compound & case & theory & remark & O 1s BE shift (initial state only) vs. mean O BE of the defect-free film [eV] & initial-state O 1s core-level shift (CLS) from the same atom's binding energy in the pristine structure [eV] \\
\hline
reduced-density amorphous InGaZnO$_{4}$ (ρ = 4.75 g cm⁻³) & O atom (bonded to 1 Ga and 2 Zn; 3.29 Å from the defect) at an O vacancy holding one H (charge +1; as H on metal; the missing O was bonded to 1 In and 3 Zn; nearest metals Zn at 1.9 Å, In at 1.9 Å, Zn at 2.0 Å, Zn at 3.1 Å and Zn at 3.2 Å) & r²SCAN & not checked against measurements; a learned potential made the glass; without the cell's charged background, about 0.2 eV higher per unit of positive charge; with the core hole its sign may differ & -0.08 & 0.05 \\